compound	symmetry	case	functional	remark	effective mass of electrons [m0]	experimental value
Rb2TeCl4Br2	I4/mmm	-1.6% uniaxial deformation along [110]	GLLB-SC	-	0.68	-
SiCl4	I-43m	at 0.5 GPa	PBEsol+D3(BJ)	-	0.80	-
selenium(VI) oxide	P-421c	P = 2 GPa	rev-vdW-DF2	-	0.56	-
TiCoBi	F-43m	-	SCAN	-	1.91	-
Sr6AsP2At3	C2/m	-2% uniaxial deformation along [100]	r2SCAN	doubtful	0.45	-
MgZn4S4Te	I-4m2	on the lattice of MgCd4S4Te	PBEsol	-	0.11	-
Zr2Hf2S7Se	P3m1	-	r²SCAN+D3(BJ)	-	0.69	-
SnSc2ZnN4	Pm	-	r2SCAN	-	0.20	-
ZnKSbBr2Cl4	C2	-	LDA	-	1.04	-
Si2H2Cl4	P21/c	on the lattice of Ge2H2Cl4	HSE06	-	1.62	-
C14N2H6SeO	P1	-	r²SCAN+D4	doubtful	0.48	-
C6H9N3Se2	P21	-	HSE12s	-	1.52	-
BiSr2SbO6	R-3	P = 4 GPa	HSE06	-	0.45	-
lead(II) carbonate	Pmmn	-	HSE06	-	1.49	-
Zn3MgSe3Te	Amm2	-	BLYP	-	0.10	-
wurtzite GaP	P63mc	+3.38% shear strain between [1-100] and [11-20]	LDA	doubtful	0.33	GaP (F-43m): electron mass 0.25 m_e (n-type, cyclotron mass, B along [100], pulsed-field cyclotron resonance)
BaSeCl	Immm	-	HLE16	doubtful	0.58	-
As2SO2	C2	+4.5% equibiaxial strain in (001), other strain components zero	LDA	-	0.83	-
GeBiSbTe4	-	two-dimensional structure	PBEsol	-	0.09	-
ZnSr2BaTe4	P2/m	-	WC	-	0.09	-
NaClF	I4/mmm	(110)-plane biaxial strain: +0.8%	PBEsol	-	0.90	-
fluorotribromomethane	Pnma	-	TASK	doubtful	2.11	-
PtZnLa2O6	R-3	-	r2SCAN	-	1.25	-
K4Ag3AuZr2S8	C2	-0.8% uniaxial strain along [001]	r2SCAN	-	0.40	-
BiAcK2S4	P2/m	-	r2SCAN	doubtful	0.43	-
NbAlPb2O6	Fm-3m	+2.4% uniaxial deformation along [110]	PBEsol	doubtful	0.30	-
InCdBr3	Pnma	-	r2SCAN	-	0.71	-
C6HCl2N3O6	C2	P = 1.5 GPa	LMBJ	-	2.76	-
Sn2Cd2SiO8	C2/m	P = 10 GPa	r2SCAN	doubtful: the cells may differ in a second way, such as a distortion that only some of them made, so their differences needn't come from the stated change	0.25	-
In2Al3AsP4	R3m	-	r2SCAN	-	0.35	-
Sn2Be2P3As	C2	-	PBEsol	-	0.31	-
YAgS2	Amm2	-	TASK	-	0.56	-